## low-density amorphous InGaZnO4 (5.53 g/cm³), O atom (bonded to 2 Ga and 2 Zn at 1.86 to 2.24 Å), defect-free, quenched sample 6
HSE06 on r²SCAN geometries results
remark: such values missed their lab check; a learned potential made the glass
quadrupole coupling C_Q of ¹⁷O: -2.19 MHz